First-principles data

Sc5PdAl4 in P4/mmm was studied in HSE12+SOC, where its volume equals 18.9 Å³ per atom.

Na2Sc2As2O in I4/mmm (+1.2% uniaxial strain along [001]) was studied in r²SCAN, where its volume equals 20.1 Å³ per atom.